Simulation summary

Calculations on O adsorbed on monolayer Rh on Ir(111) after exposure to 30 L of O2 at 400 K with the mean of r²SCAN and BEEF-vdW yield an adsorption energy E_ads of the final O adatoms of -1.51 eV and an average adsorption energy per O atom of -1.74 eV.